DFT results

Compound	Symmetry	System	Functional	Remark	Solute–vacancy binding enthalpy at 0 K (positive when the pair is bound) [eV]
dititanium nitride (Ti2N)	#136	vacancy-assisted rhenium migration, occupying the Ti lattice site, associated with a missing Ti atom	r²SCAN	not checked against measurements	0.37